| Formula | Symmetry | measured | Method | Remark | Formation energy [eV/atom] |
|---|---|---|---|---|---|
| As$_2$CoRhS$_2$ | P2$_1$ | - | GGA-PBEsol | - | -0.62 |
| BeCd$_3$Se$_3$Te | R3m | - | r²SCAN | - | -0.68 |
| NbTaW$_2$ | Fm-3m | - | MS1 | doubtful: it includes the strain energy of another functional's geometry | -0.08 |
| N$_6$Sr | Fddd | formation enthalpy = 0.01 eV/atom | DFT-LDA | doubtful: it includes the strain energy of another functional's geometry | -0.56 |
| Al$_4$MoNb$_3$ | I4mm | - | GGA-PBEsol | - | -0.17 |
| BaBiHMg | P3m1 | - | r²SCAN | - | -0.80 |
| Al$_4$GaN$_5$ | I-4 | - | GGA-PBEsol | - | -1.28 |
| Mo$_3$SSe$_6$TeV | Pm | - | DFT-LDA | doubtful: it includes the strain energy of another functional's geometry | -0.70 |